compound & case & functional & remark & result \\
\hline
OH-covered wurtzite ZnO(0001) with 5.6 bridging OH groups per nm² & reaction O-H* + Sn(OMe)4 → O-Sn(OMe)3* + MeOH (first ligand exchange), in-plane supercell area 1.08 nm² & RPBE//r²SCAN+rVV10 & not checked against measurements; the polar slab has an unscreened field & energy change on going from the separated reactants to the separated products -0.80 eV; best-site reaction energy including product desorption, from separated reactants to separated products (best of the sites found) -0.59 eV; reaction energy from separated reactants to adsorbed products, before desorption -0.91 eV; energy cost of desorbing the gaseous product from the surface 0.11 eV \\
gas-phase reaction PH2(CF3) → PH + CHF3 & - & CCSD(T)//PBE0-D3(BJ) & not checked against measurements & 298 K reaction enthalpy 170.9 kJ/mol \\
a-SiO$_2$ (4.1 OH/nm²) & reaction [C2H3O2]* + Hf(MeCp)2Me2 → Me* + [C2H3O2]Hf(MeCp)2Me (Hf(MeCp)2Me2 = dimethylbis(methylcyclopentadienyl)hafnium) at a full inhibitor layer of acetic acid (bound by AcOH + OH* → C2H3O2* + H2O; 3.4 per nm²), A = 1.45 nm², P = 10 Pa & transition-state theory on rev-vdW-DF2//r²SCAN+rVV10 & not checked against measurements; an unconfirmed saddle; one patch of a glass that a learned potential made; the separated products may be too high; the slab has a lower form; with estimated vibrations & log10 of the net rate per site in s⁻¹ at 150 °C, ignoring competing reactions -10.3; log10 of the net rate per site in s⁻¹ at 250 °C, ignoring competing reactions -8.8; log10 of the net rate per site in s⁻¹ at 350 °C, ignoring competing reactions -7.7 \\
reaction of [Cd(H$_2$O)$_7$]²⁺ with HPO$_4$²⁻ in water to give [Cd(HPO$_4$)(H$_2$O)$_5$] and 2 H$_2$O & ligand, in any protonation state: phosphate & ωB97M-V/SMD//B3LYP-D4 with 12 explicit outer waters plus a DLPNO-CCSD(T) correction found without them & the same calculation in ωB97M-V/SMD missed its lab check; the method's mean absolute error on like measurements is 2.3 log units & log K for binding at 25 °C 5.1 \\
hexagonal gallium mononitride & aluminum-on-gallium substitution complexed with a native nitrogen interstitial, charge +2, spin 1/2, about C1 symmetry, nucleus: Ga with 4 N at 1.88 to 2.12 Å, 2.62 Å from the atom with the most spin & DFT-HSE06 & - & e²qQ/h for ⁶⁹Ga 80.9 MHz; quadrupole asymmetry parameter 0.07; atomic spin population (Voronoi partitioning) 0.021 electrons; PAW-sphere s spin population of the atom 0.002 electrons; atomic p spin population ρ$_p$ (PAW sphere) 0.015 electrons; atomic d spin population ρ$_d$ (PAW sphere) 0.006 electrons \\
amorphous oxide with a metal composition of In:Ga:Zn = 2:1:2 & In atom (neighbours O at 2.08, 2.08, 2.10 and 2.11 Å; nearest metal Zn at 3.23 Å; 4.71 Å from the defect) at an O vacancy (charge +1; the missing O was bonded to 1 In, 1 Ga and 1 Zn; nearest metals Ga at 1.7 Å, Zn at 1.9 Å, In at 2.1 Å, Zn at 3.3 Å and In at 3.4 Å) & HSE06 on r²SCAN geometries & not checked against measurements; a learned potential made the glass; this method's Ga and In couplings were 30 to 70% too small in two measured radicals; the isotropic part lacks core polarization; this form is never the stable one in HSE06 & Fermi contact term for ¹¹⁵In 111 MHz; principal ¹¹⁵In hyperfine coupling constant of least magnitude 108 MHz; ¹¹⁵In A-tensor principal value (middle by absolute value) 108 MHz; ¹¹⁵In hyperfine interaction along the principal axis of strongest coupling 117 MHz \\
Sn(OH)2 + H⁺ + 2e⁻ channel in the electron ionization of gas-phase SnH(OH)2 & - & ωB97M-V//ωB97X-D3(BJ) & not checked against measurements & E$_{th}$ (thermochemical, 0 K) 14.36 eV \\
exchange reaction Hf(CH$_3$O)$_4$(g) + Si$_2$H$_6$(g) → HfH(CH$_3$O)$_3$(g) + CH$_3$OSiH$_2$SiH$_3$(g) & - & ωB97M-V//ωB97X-D3(BJ) & not checked against measurements & ΔH$_r$(T = 298 K) 77.0 kJ/mol; Gibbs free energy of reaction at 100 °C and 1 bar 69.2 kJ/mol; Gibbs free energy of reaction at 200 °C and 1 bar 66.2 kJ/mol; Gibbs free energy of reaction at 300 °C and 1 bar 63.0 kJ/mol; Gibbs free energy of reaction at 400 °C and 1 bar 59.6 kJ/mol \\
monoclinic gallium sesquioxide & antimony-on-gallium substitution, net charge +2, at the Ga lattice position having 6 O atoms 1.94 to 2.07 Å away & DFT-r2SCAN & - & avg. Bader charge (6 O sites, 2.0 Å from defect center) -1.29 e; avg. Bader charge (2 Ga sites, 3.1 Å from defect center) 2.00 e; avg. Bader charge (2 Ga sites, 3.2 Å from defect center) 1.99 e; net Bader charge of one oxygen atom located 3.4 Å from the centre of the defect -1.29 e; avg. Bader charge (4 Ga sites, 3.4 Å from defect center) 1.92 e \\
surface reaction MoOF_ads → MoF_ads + O_ads on Mo(110) with 8.9 × 10¹⁴ cm⁻² of preadsorbed C & slab cell with a surface area of 1.12 nm² & r²SCAN+rVV10//rev-vdW-DF2 & the same calculation in rev-vdW-DF2 missed its lab check on clean surfaces' barriers; the surface itself rearranges; the layer rearranges into a higher form than its reference, and a lower one may exist; an adsorbed state may be short-lived; the layer has a lower arrangement that the search missed; may include a further rebuilding of the surface & activation barrier relative to the adsorbed reactant 0.29 eV \\
Al-terminated Al$_3$Ta(110) slab with one B atom substituted for Al in its uppermost atomic plane & - & RPBE on rescaled rev-vdW-DF2 geometries & the same calculation in rev-vdW-DF2 missed its lab check on pure metals & E$_{form}$(B_Al) with respect to BH$_3$(g) − 3/2 H$_2$(g) and solid Al 0.58 eV; energy of the impurity at this site relative to the same kind of site 5.3 Å deep (negative means more stable here) -0.84 eV \\
amorphous In-Ga-Zn oxide (In:Ga:Zn = 3:1:1) & O atom (neighbours In at 2.06 Å (which has 5 O), In at 2.11 Å (4 O), In at 2.13 Å (5 O); 3.67 Å from the defect) at an O vacancy (charge +1; the missing O was bonded to 3 In; nearest metals In at 1.9 Å, In at 2.1 Å, In at 2.7 Å, Zn at 3.2 Å and In at 3.6 Å) & HSE06 on r²SCAN geometries & a learned potential made the glass; this form is never the stable one in HSE06 & integrated s spin density within the atom's PAW sphere 0.003 electrons; p-electron spin moment of the atom within its PAW sphere 0.044 electrons \\